Ta4BAs (P4/mcc) by DFT (r2SCAN) → states at the Fermi level 0.34 per eV per atom
Pd6P (P2_1/c, monoclinic) by DFT (r2SCAN) → states at the Fermi level 0.46 per eV per atom